Computed values

| Formula | Case | Theory | Remark | Instantaneous penetration depth of the projectile at 39 fs [Å] | Instantaneous penetration depth of the projectile at 51.3 fs [Å] |
|---|---|---|---|---|---|
| (2×1)-reconstructed silicon (100) surface with one bromine atom bonded to each dimer atom | one impact of a neutral 35 eV Ar atom, incident along the normal, aimed at a point 0.1 Å from the highest atom, which is Br, on a line that passes 0.10 Å from Br 2.1 Å above the top and 0.70 Å from Si at the top, slab at 0 K, depths below the host's highest atom, negative above it | r²SCAN molecular dynamics | one trajectory, not a mean | -3.92 | -4.57 |